Simulation summary

Q: What does r2SCAN give for MgCd2V2O8 in P21/c?
A: The density is 4.38 g/cm³, the energy above competing phases is 43 meV/atom and the cohesive energy is 5.02 eV/atom.

Q: What does r2SCAN+U give for MnMg$_2$F$_6$ in P4$_2$/mnm, No. 136?
A: The density is 3.46 g/cm³ and the energy above competing phases is 7 meV/atom.

Task: estimate the rev-vdW-DF2 result for TlSe (thallium monoselenide) in R$\bar{3}$m, No. 166.
Answer: density 7.36 g/cm³, energy above competing phases 144 meV/atom and states at Fermi level 0.07 per eV per atom
As measured, TlSe (tetragonal, I4/mcm) has a density of 8.15 g/cm³.

Task: estimate the r2SCAN result for Al$_2$K$_8$O$_7$ in P2$_1$/c, No. 14.
Answer: density 2.66 g/cm³, energy above competing phases 36 meV/atom and cohesive energy 3.96 eV/atom

Q: What does r2SCAN give for Rh$_3$NiSi$_8$ in Pm$\bar{3}$m, No. 221?
A: The density is 5.67 g/cm³, the energy above competing phases is 25 meV/atom, the cohesive energy is 5.35 eV/atom and the states at Fermi level is 0.20 per eV per atom.

Task: estimate the r2SCAN result for CoCaO$_2$ in R$\bar{3}$m, No. 166.
Answer: density 4.79 g/cm³, energy above competing phases 112 meV/atom and cohesive energy 5.22 eV/atom

Task: estimate the vdW-DF-cx result for RuAsSe in Pc, No. 7.
Answer: density 8.06 g/cm³ and energy above competing phases 23 meV/atom
Experimentally, RuAsSe (arsenopyrite type, P21/c) has a density of 8.11 g/cm³ (298 K, X-ray density).

Q: What does r2SCAN+rVV10 give for PdYSi$_2$ in Cmcm, No. 63?
A: The density is 5.90 g/cm³, the energy above competing phases is 31 meV/atom, the cohesive energy is 5.48 eV/atom and the states at Fermi level is 0.44 per eV per atom.

Task: estimate the r2SCAN+rVV10 result for Zn2AuGaTe4 in I-42m.
Answer: density 6.54 g/cm³, energy above competing phases 29 meV/atom and cohesive energy 2.88 eV/atom

Q: What does r2SCAN give for RhLi$_2$ in P6$_3$/mmc, No. 194?
A: The density is 4.45 g/cm³, the energy above competing phases is 47 meV/atom, the cohesive energy is 2.97 eV/atom and the states at Fermi level is 0.57 per eV per atom.

Task: estimate the r2SCAN result for MgCuAgGeTe$_4$ in I$\bar{4}$, No. 82.
Answer: density 5.37 g/cm³, energy above competing phases 13 meV/atom and cohesive energy 3.01 eV/atom

Q: What does r2SCAN give for CsIO$_3$ (cesium iodate) in R3m, No. 160?
A: The density is 4.96 g/cm³, the energy above competing phases is -84 meV/atom and the cohesive energy is 3.11 eV/atom.
As measured, CsIO3 (monoclinic) has a density of 4.85 g/cm³.

Task: estimate the r2SCAN+U result for Cr$_4$CoZnO$_8$ in F$\bar{4}$3m, No. 216.
Answer: density 5.27 g/cm³ and energy above competing phases 1 meV/atom

Q: What does r2SCAN+rVV10 give for In$_2$Zn$_3$F$_8$ in C2/m, No. 12?
A: The density is 4.48 g/cm³, the energy above competing phases is 62 meV/atom and the cohesive energy is 3.68 eV/atom.

Q: What does r2SCAN give for Bi$_5$Mg$_6$Ba$_3$Sb in P$\bar{3}$m1, No. 164?
A: The density is 5.61 g/cm³, the energy above competing phases is 1 meV/atom and the cohesive energy is 2.85 eV/atom.

Q: What does r2SCAN give for ScSe (scandium monoselenide) in P6$_3$/mmc, No. 194?
A: The density is 4.98 g/cm³, the energy above competing phases is 26 meV/atom, the cohesive energy is 5.09 eV/atom and the states at Fermi level is 0.58 per eV per atom.

Task: estimate the r2SCAN result for Ru$_2$Ta$_3$ in C2/m, No. 12.
Answer: density 15.42 g/cm³, energy above competing phases 29 meV/atom, cohesive energy 7.65 eV/atom and states at Fermi level 0.67 per eV per atom

Q: What does r2SCAN give for Ti$_7$AlLa$_4$Ba$_4$O$_{21}$N$_3$ in P1, No. 1?
A: The density is 6.16 g/cm³, the energy above competing phases is 17 meV/atom and the cohesive energy is 6.61 eV/atom.

Q: What does r2SCAN+rVV10 give for InAgK$_2$Sb$_2$ in Ibam, No. 72?
A: The density is 4.87 g/cm³, the cohesive energy is 2.64 eV/atom and the states at Fermi level is 0.051 per eV per atom.

Task: estimate the r2SCAN+rVV10 result for SbAsTe$_3$ in P2$_1$/m, No. 11.
Answer: density 6.28 g/cm³, energy above competing phases 14 meV/atom and cohesive energy 2.73 eV/atom

Task: estimate the r2SCAN+rVV10 result for ReHfK$_2$O$_6$ in P$\bar{6}$m2, No. 187.
Answer: density 6.38 g/cm³, energy above competing phases 156 meV/atom and cohesive energy 5.77 eV/atom

Task: estimate the r2SCAN result for BaNa$_2$O in I4/mmm, No. 139.
Answer: density 2.83 g/cm³, energy above competing phases 27 meV/atom, cohesive energy 3.11 eV/atom and states at Fermi level 0.24 per eV per atom

Task: estimate the PBEsol result for Ca2MgB2N4 in I-42d.
Answer: density 2.55 g/cm³ and energy above competing phases 95 meV/atom

Q: What does r2SCAN give for TiW3 in R-3m?
A: The density is 15.73 g/cm³, the energy above competing phases is 64 meV/atom, the cohesive energy is 7.17 eV/atom and the states at Fermi level is 0.90 per eV per atom.